First-principles data

Formula & Space group & Method & Remark & Highest optical phonon frequency at Γ [cm⁻¹] \\
\hline
Al4SbP3 & P21 & HISS & without LO-TO splitting & 447 \\